First-principles data

## OH-terminated α-cristobalite SiO₂(101) bearing 4.9 single Si–OH groups per square nanometer, C atom (in a molecule with no bond to the surface; bonded to H and 2 C; one of 2 alike) of intact adsorbed Pd(acac)2, at a coverage of 0.61/nm²
HSE06 ΔSCF on r2SCAN+rVV10 geometries results
remark: its lab check passed, but had no case like this
BE(C 1s) relative to E_vac of the surface prior to adsorption (single-line experimental calibration): 290.03 eV

## HfO₂(-111) (monoclinic, hydroxylated, 2.3 terminal OH nm⁻² + 2.3 bridging OH nm⁻²), C atom (bonded to O and 3 C) of intact adsorbed tBuOH, at a coverage of 0.76/nm²
PBEsol ΔSCF on r2SCAN+rVV10 geometries results
remark: its lab check passed, but had no case like this
BE(C 1s) relative to E_vac of the surface prior to adsorption (single-line experimental calibration): 291.94 eV